Calculated properties

Within LAK on r²SCAN geometries, an H atom (of a hydroxyl; nearest O at 0.972 and 2.03 Å; its O has Zn at 1.97 Å (which has 4 O), Zn at 1.99 Å (5 O)) at interstitial H (charge +1; as a hydroxyl; nearest metals Zn at 2.4 Å, Zn at 2.5 Å, In at 2.7 Å, Ga at 2.7 Å and Zn at 2.8 Å) in a-InGaZnO4 (cooling rate 3 K/ps) (remark: such values missed their lab check, which had only other elements; a learned potential made the glass; includes a lasting rearrangement of the glass) is found to have a nuclear quadrupole coupling constant C_Q of ²H of 0.273 MHz and an EFG asymmetry parameter η of 0.08.